Computed values

## OH-terminated amorphous SiO₂ (4.1 OH nm⁻²), W(CO)6 adsorbed on a full inhibitor layer of (dimethylamino)trimethylsilane (bound by SiMe3(NMe2) + H* → SiC3H9* + C2H7N; 2.8 per nm²), less one molecule per cell,, supercell area of 1.45 nm²
transition-state theory on r2SCAN+rVV10 results
remark: not checked against measurements; one patch of a glass that a learned potential made; the slab has a lower form; with estimated vibrations
molecular desorption activation energy from the local Arrhenius slope at 250 °C: 0.50 eV
log10 of the prefactor of molecular desorption in s⁻¹ at 250 °C: 16.5
log10 of the rate constant for non-dissociative desorption in s⁻¹ at 150 °C: 10.6
log10 of the rate constant for non-dissociative desorption in s⁻¹ at 250 °C: 11.7
log10 of the rate constant for non-dissociative desorption in s⁻¹ at 350 °C: 12.5